First-principles data

We ran N12 on B1 strontium monoxide (+2.4% shear strain between [001] and [110]) and found that its strain energy is 1.715 meV per atom and its τ_shear is 1.369 GPa.

We ran PBEsol on tetragonal zinc titanium nitride (space group I-42d) (+2.25% shear strain between [001] and [100]) and found that its strain energy is 1.500 meV per atom and its τ_shear is 1.812 GPa.

When monoclinic AuBi3Co (space group P21/m) (+1% biaxial strain in the (001) plane) is calculated with PET-OMat-S (machine-learned potential), the strain energy is 1.118 meV per atom and the average of the two in-plane principal stresses (tension taken as positive) is 0.698 GPa.

We ran PET-OMat-S+D3(BJ) (machine-learned potential) on trigonal MgO3Zn2 (space group P3m1) (+1.5% biaxial strain in the (0001) plane) and found that its strain energy is 4.031 meV per atom and its average of the two in-plane principal stresses (tension taken as positive) is 3.539 GPa.

When trigonal CdSe3TeZn3 (space group P3m1) (+1.5% uniaxial strain along [11-20], other dimensions held) is calculated with optPBE-vdW, the strain energy is 1.032 meV per atom and the uniaxial tensile stress (negative in compression) is 0.990 GPa.

When tetragonal AtH2Na3 (space group I4/mmm) (-1% biaxial strain in the (001) plane) is calculated with PET-MAD-S 1.6+D3(BJ) (machine-learned potential), the strain energy is 0.650 meV per atom and the average of the two in-plane principal stresses (tension taken as positive) is -0.525 GPa.

We ran PBEsol on Ag2CdSiSe4 (space group I-42m) (+1% uniaxial strain along [001]) and found that its strain energy is 0.229 meV per atom and its uniaxial tensile stress (negative in compression) is 0.298 GPa.

We ran LDA on cubic AlB3N4 (space group P-43m) (+1.5% uniaxial strain along [111]) and found that its strain energy is 3.113 meV per atom and its uniaxial tensile stress (negative in compression) is 10.10 GPa.

When cubic Ru2SiZr (space group Fm-3m) (-3% uniaxial strain along [001], other dimensions held) is calculated with r²SCAN, the strain energy is 19.45 meV per atom and the uniaxial tensile stress (negative in compression) is -14.36 GPa.

When Mg2GeO4 (space group Fd-3m) (+1.2% uniaxial strain along [001]) is calculated with rigid-ion Morse (force field), the strain energy is 0.793 meV per atom and the uniaxial tensile stress (negative in compression) is 2.039 GPa.

We ran rVV10 on monoclinic AsGaNa (space group C2/m) (+3.38% shear strain between [001] and [010]) and found that its strain energy is 0.996 meV per atom and its τ_shear is 0.388 GPa.

We ran GFN1-xTB (tight binding) on GeSi7 (space group Pmm2) (+1% uniaxial strain along [001]) and found that its strain energy is 0.602 meV per atom and its uniaxial tensile stress (negative in compression) is 0.873 GPa.

When tetragonal Li2MgSiTe4 (space group I-42m) (+1% uniaxial strain along [100]) is calculated with r²SCAN, the strain energy is 0.220 meV per atom and the uniaxial tensile stress (negative in compression) is 0.234 GPa.

When tetragonal AlIn2Mg (space group I-4m2) (-1.5% biaxial strain in the (001) plane) is calculated with LDA (remark: doubtful), the strain energy is 3.031 meV per atom.

When tetragonal barium dioxide (-0.75% uniaxial strain along [001]) is calculated with r²SCAN, the strain energy is 0.391 meV per atom and the uniaxial tensile stress (negative in compression) is -1.025 GPa.

When Ag2TeI4 (space group I4/m) (-0.8% biaxial strain in the (100) plane) is calculated with r²SCAN, the strain energy is 0.432 meV per atom and the average of the two in-plane principal stresses (tension taken as positive) is -0.235 GPa.